Within GLLB-SC, ordered Sn0.25Si0.75O2 (space group C2/m) (+1% biaxial strain parallel to (100)) is found to have a harmonic mean of the directional hole effective masses of 1.575 m0.
ordered Ge0.2Si0.8 (space group R3m) (under uniaxial strain of +3% in the [11-20] direction) was studied in DFT (PBE) (remark: doubtful: the gap is so narrow that the bands may be inverted), where its harmonic mean of the directional hole effective masses equals 0.184 m0.